{"compound": "antipolar orthorhombic (Pbca) ZrO2 with Ce on 6.25% of the cation sites, with the dopants filling adjacent cation planes in turn, normal to the polar phase's c axis", "system": "variable-cell relaxation to zero stress, Zr30Ce2O64 supercell", "method": "HSE06 on r2SCAN+rVV10 geometries", "remark": "not checked against measurements", "theoretical band gap (counting any defect levels) [eV]": 4.10}
{"compound": "freestanding anatase (I41/amd) TiO2 (112) slab with 6 cation layers", "system": "with 1 adsorbed NH3 per face in a 29 Å² surface unit cell", "method": "r2SCAN+rVV10", "remark": "not checked against measurements", "γ_surf (mean of both faces, relative to the crystal and free NH3 at 0 K) [J m-2]": 0.39}
{"compound": "beta-gallium oxide", "system": "Na_i, in the lowest-energy configuration along its migration path", "method": "DFT (r2SCAN)", "remark": "not checked against measurements", "lowest eigenvalue of the elastic dipole tensor in charge state +1, with the Fermi level at the VBM (positive for lattice expansion) [eV]": 3.3, "middle eigenvalue of the elastic dipole tensor, charge state +1, E_F at the valence band maximum (positive for lattice expansion) [eV]": 13.2, "most positive principal value of the elastic dipole tensor for charge state +1, Fermi level pinned at the VBM (positive for an expansive defect) [eV]": 18.2}
{"compound": "amorphous Al2O3 surface with an OH density of 7.2 nm⁻²", "system": "reaction BCl3 → BCl2* + Cl*, cell footprint 1.11 nm², gas pressure set to 10 Pa", "method": "transition-state theory on ωB97M-V//r2SCAN+rVV10", "remark": "r2SCAN+rVV10 missed its lab check on sticking probabilities; includes a surface proton's move; one patch of a glass that a learned potential made; other bonds change too; the slab has a lower form", "lg(k/s⁻¹) for the reaction starting from the adsorbed state, 250 °C": 7.9}
{"compound": "gaseous GeCl3(NMe2)", "system": "name: trichloro(dimethylamino)germane", "method": "ωB97M-V//ωB97X-D3(BJ)", "proportion of N 2p character in the vertically ionised molecular orbital [%]": 68, "proportion of H 1s character in the vertically ionised molecular orbital [%]": 17, "proportion of Cl 3p character in the vertically ionised molecular orbital [%]": 6, "proportion of C 2p character in the vertically ionised molecular orbital [%]": 4, "RMS radius of the vertically ionized orbital [Å]": 1.6}
{"compound": "Zr-doped Σ5 (001) twist grain boundary in fcc Rh", "system": "solute concentration at the boundary of 1 atom/0.72 nm²", "method": "DFT-PBEsol", "remark": "the same calculation in r2SCAN missed its lab check", "solute segregation energy to the lowest-energy site from a substitutional site in bulk Rh (negative if bound) [eV]": -0.62}
{"compound": "low-density a-InGaZnO4 model with ρ = 5.53 g·cm⁻³", "system": "Ga atom (neighbours O at 1.80, 1.81, 1.83 and 1.93 Å; nearest metal Ga at 2.85 Å; 1.8 Å from the defect) at an O vacancy (charge +2; the missing O was bonded to 2 Ga and 1 Zn; nearest metals Ga at 1.8 Å, Zn at 2.0 Å, Ga at 2.1 Å, Ga at 3.3 Å and Ga at 3.7 Å)", "method": "r2SCAN ΔSCF", "remark": "not checked against measurements; a learned potential made the glass; without the cell's charged background, about 0.2 eV higher per unit of positive charge", "Ga 2p core-level binding energy shift relative to the Ga average in the defect-free film [eV]": 0.18}
{"compound": "Si-Si scission by OH⁻(aq) (Si model cluster: Si(OH)2F-SiH3)", "system": "1 M etchant, 3 more waters treated explicitly, associative channel", "method": "PBE0-D3(BJ)/SMD//B3LYP-D4", "remark": "this method missed its lab check", "relative Gibbs energy of the pre-reactive complex (25 °C, separated reactants as zero) [kJ/mol]": -25.7, "ΔG_TS1 relative to the sum of the isolated reactants (Si–O bond making, T = 25 °C) [kJ/mol]": 25.7, "G_rel of the 1st intermediate (adduct, T = 25 °C, referenced to separated reactants) [kJ/mol]": -18.8, "Gibbs energy change from the separated reactants to transition state 2 (Si–Si bond scission) at 25 °C [kJ/mol]": 4.6, "relative free energy of the bond-cleaved second intermediate bearing a new group on its center (25 °C, sum of isolated reactants set to zero) [kJ/mol]": -24.0, "Gibbs free energy change at 25 °C from the isolated reactants to the third transition state (transfer of hydrogen) [kJ/mol]": -25.0}
{"compound": "Si2N2O", "space_group": "Cmc21", "system": "B on Si's site next to interstitial H, charge -1, spin 1/2, about C1 symmetry", "method": "r2SCAN on HSE06 geometries", "remark": "this charge is never the stable one", "sum of B atomic spin populations [electrons]": 0.00, "sum of H atomic spin populations [electrons]": 0.83, "sum of N atomic spin populations [electrons]": 0.10, "sum of O atomic spin populations [electrons]": 0.07, "sum of Si atomic spin populations [electrons]": 0.00}
{"compound": "the Σ3 (774)/(558)[1-10] asymmetric tilt grain boundary in bcc Mo", "method": "RPBE", "remark": "not checked against measurements", "separation work [J m-2]": 3.90}
{"compound": "monoclinic zirconia", "space_group": "P21/c, no. 14", "system": "V_O–V_O complex, charge +1, spin 1/2, on the O site with 4 Zr at a mean 2.21 Å and the O site with 3 Zr at a mean 2.09 Å, about C1 symmetry, nucleus: O with 3 Zr at 2.06 to 2.12 Å, 3.63 Å from the atom with the most spin", "method": "DD-PBE0 on HSE06 geometries", "a_iso(¹⁷O) [MHz]": -7.14, "electron–nuclear dipolar coupling constant T for ¹⁷O (A∥ = A_iso + 2T) [MHz]": -2.74, "quadrupolar coupling constant χ of oxygen-17 [MHz]": 0.76, "atomic spin population (Voronoi partitioning) [electrons]": 0.039}
{"compound": "COOH(ads) → COH(ads) + O(ads) on the Pt(111) surface", "method": "optB88-vdW//rev-vdW-DF2", "remark": "not checked against measurements", "reaction energy at infinite separation of the adsorbed species [eV]": 0.64}
{"compound": "O vacancy with added N near the interface of SiO2 on Si0.5Ge0.5(001) strained to Si", "system": "depth in Si0.5Ge0.5 = 0.3 Å, relative to interface 1", "method": "HISS", "remark": "one site in one model; not checked against measurements", "detachment energy of nitrogen as a free atom, with the charge state staying at 0 [eV]": 5.56, "binding energy relative to an isolated N atom (positive if bound) with the Fermi level at the valence band maximum of Si0.5Ge0.5 [eV]": 5.56, "E_b vs. free N atom (E_F = E_v + E_g/2 in Si0.5Ge0.5, > 0 if bound) [eV]": 6.04, "N removal energy referenced to the free atom at E_F = E_v + E_g of Si0.5Ge0.5 (positive if bound) [eV]": 6.53}
{"compound": "Si(100)-(2×1) with 0.5 ML OH and 0.5 ML H (one of each on every dimer, OH all on one side of the row)", "system": "band of the Mo-Cl stretch of Cl bonded to Mo (mixed with the skeletal bend at Mo bonded to Cl and three O; one mode per cell) at the reacting site after the step O-H* + MoO2Cl2 → O-MoO2Cl* + HCl, cell area 1.2 nm²", "method": "rev-vdW-DF2", "remark": "not checked against measurements; the product may have lower forms", "infrared intensity I_⊥ (per cell, field perpendicular to the surface plane) [km/mol]": 30}
{"compound": "gas-phase dissociative ionization e⁻ + CuCl(CNMe) → Cu(CNMe) + Cl⁺ + 2 e⁻", "system": "CNMe: methyl isocyanide", "method": "PBE0-D3(BJ)//ωB97X-D3(BJ)", "remark": "not checked against measurements", "thermochemical threshold E_th(0 K) [eV]": 18.16}
{"compound": "a parallel bilayer of HfSe2 in AbC CaB stacking", "system": "sites lettered from the bottom, anions in capitals", "method": "rev-vdW-DF2", "remark": "not checked against measurements; sensitive to the choice of valence shells", "E_rel (reference: AbC AbC stacking) [meV per unit cell]": 87.14, "interlayer distance between facing atomic planes [Å]": 3.626}
{"compound": "substitutional Br at the Mo site 3.1 Å below the Si-terminated (112) surface of tetragonal MoSi2", "system": "Br does not stay on-site when relaxed", "method": "RPBE on rescaled rev-vdW-DF2 geometries", "remark": "the same calculation in rev-vdW-DF2 missed its lab check on pure metals; metastable, as a structure with a displaced host atom lies over 1 eV lower; reference state: metastable, as a structure with a displaced host atom lies lower", "energy of segregation from the corresponding site 5.0 Å deep to this site (negative if favorable) [eV]": -1.13}
{"compound": "wurtzite GaN co-doped with Zn (8.33% of cation sites) and Ta (4.17% of cation sites)", "system": "fully relaxed, single Ga42Zn4Ta2N48 SQS, single domain", "method": "DFT (r2SCAN)", "remark": "not checked against measurements", "elastic constant C11 [GPa]": 338, "elastic constant C12 [GPa]": 130, "elastic constant C13 [GPa]": 100, "elastic constant C33 [GPa]": 366, "elastic constant C44 [GPa]": 90}
{"compound": "H2O + Si(OSiH3)4 → SiH3(OH) + Si(OH)(OSiH3)3 (in water)", "system": "1 M in pure H2O, no dissociation, no explicit solvent waters", "method": "ωB97M-V/SMD//B3LYP-D4", "remark": "checked against only a few measurements", "ΔG of reaction (25 °C) [kJ/mol]": 7.6, "Δ_rE (electronic) [kJ/mol]": 19.2}
{"compound": "missing O atom near the interface of amorphous Al2O3 with amorphous InGaZn4O7", "system": "2.6 Å into the amorphous InGaZn4O7 from interface 2, total charge +1, reaction: H in the O vacancy → the vacancy + H on a nearby anion", "method": "HISS + transition-state theory with a kT/h prefactor", "remark": "one path at one site in one model; not checked against measurements", "log₁₀ of the forward reaction rate (s⁻¹) including zero-point energy at 125 °C": -6.9, "log₁₀ of the forward reaction rate (s⁻¹) including zero-point energy at 400 °C": 1.4}
{"compound": "reaction HCl* → Cl* + H* on Al/Sc-terminated Al3Sc(111) precovered with 8.6 Cl per nm²", "system": "surface cell area 1.16 nm²", "method": "rev-vdW-DF2", "transition-state Cl–H bond length for the bond being broken [Å]": 1.48, "magnitude of the TS imaginary frequency with the slab atoms held fixed [cm^-1]": 186, "Bader charge on the adsorbate in the transition state (net) [e]": -0.39, "ZPE(TS) − ZPE(reactant state) [eV]": -0.08}
{"compound": "isolated Sb atom on a suspended pristine 1H-MoS2 monolayer", "system": "adsorbed state, 81-atom supercell of the sheet", "method": "HSE06+rVV10 on r2SCAN+rVV10 geometries", "HOMO energy referenced to vacuum at the atom-bearing face [eV]": -5.06, "LUMO level, with the atom-side vacuum level as zero [eV]": -4.25}
{"compound": "cubic gallium antimonide", "system": "H_Sb, q = -2, H relaxed into a vacancy–H_i-like complex, phonon–electron scattering omitted, n_def = 1 × 10^20 cm^-3", "method": "r2SCAN + T-matrix and Boltzmann transport", "remark": "this method missed its lab check on dopants that give free carriers; the defect's scattering is probably a little low; rough, as an atom is too loosely held to be harmonic", "lattice thermal conductivity at 300 K with a boundary scattering length of 20 nm [W m⁻¹ K⁻¹]": 2.59, "lattice thermal conductivity at 300 K with a boundary scattering length of 100 nm [W m⁻¹ K⁻¹]": 3.90, "lattice thermal conductivity at 300 K with a boundary scattering length of 1000 nm [W m⁻¹ K⁻¹]": 5.59}
{"compound": "polar Pca2₁ phase of HfO2 with 12.5 cat.% Al and 12.5 cat.% Ta", "system": "stress-free, single Hf24Al4Ta4O64 special quasirandom structure, collective polarization reversal through the Pbcm intermediate with oxygen crossing the cation planes", "method": "HSE06 on r2SCAN+rVV10 geometries", "theoretical band gap (at the transition state) [eV]": 5.01}